Compound, Symmetry, System, Functional, Remark, Result, experiment
Hg2Ge2N3As, C2, -, GGA-PBEsol, -, volume 15.9 Å³/atom, -
La2Au4ZnGaIn2, C222, -, HISS, -, density of states within about 0.2 eV of the Fermi level 0.476 states/eV per atom, -
CaNiPdSi2, I-4m2, -, r²SCAN, -, volume 16.3 Å³/atom, -
BaAgSn3, I4mm, -, PET-OMat-S (machine-learned potential), -, bulk modulus 43 GPa, -
titanium aluminide (TiAl), Pnma, -, r²SCAN, without LO-TO splitting, highest zone-center phonon 368 cm-1, -
SrCa2CuN, P4/mmm, -, r²SCAN, -, "density of states within about 0.2 eV of the Fermi level 0.561 states/eV per atom; Drude plasma energy (mean over directions) 3.344 eV; Drude plasma energy (in the basal plane) 3.303 eV; Drude plasma energy (along c) 3.425 eV; resistivity times mean free path, ρλ (mean over directions) 21.33 10⁻¹⁶ Ω m²; resistivity times mean free path, ρλ (in the basal plane) 21.97 10⁻¹⁶ Ω m²", -
Ge2O3, R-3, -, rVV10, -, formation energy -1.55 eV/atom, -
SrCa5S6, C2/m, -, r²SCAN, doubtful, electron effective mass 0.42 m_e, -
MgIn2ZnF6, Fm-3m, -, rSCAN, -, calculated smallest direct gap 2.989 eV, -
Ag2YBiTe4, P2/m, -, AM05, -, volume 28.1 Å³/atom, -
MnZnCo2Se4, P-42m, -, MACE-MPA-0 (machine-learned potential), doubtful: it relaxed to a cell whose proportions differ from the given one's by over 8%, bulk modulus 31 GPa, -
TeBiBr, P3m1, -, PBE0, -, calculated smallest direct gap 2.458 eV, smallest direct gap = 0.59 eV (absorption edge)
K2NaTa3O9, P-3m1, -, GGA-PBEsol, without LO-TO splitting, highest zone-center phonon 913 cm-1, -
In4GaPAs4, R3m, +3% biaxial strain in the (0001) plane, r²SCAN, -, volume 28.0 Å³/atom, -
Ti3Cu4Ge2, P-62m, -, vdW-DF3-opt1, -, formation energy -0.39 eV/atom, -
ScGa2AlN4, P2/m, -, TM, -, electron effective mass 0.30 m_e, -